Calculated properties

- Al(111) with Zr on 1/4 of the lattice sites of the first layer: r2SCAN+rVV10 (remark: the added element's arrangement is assumed) Zr d-band center relative to EF, topmost layer 1.21 eV